Calculated properties

- tetragonal Ni₁₅Mn₄Zr (100) surface (space group #123): DFT-r2SCAN surface energy 2.4 J/m²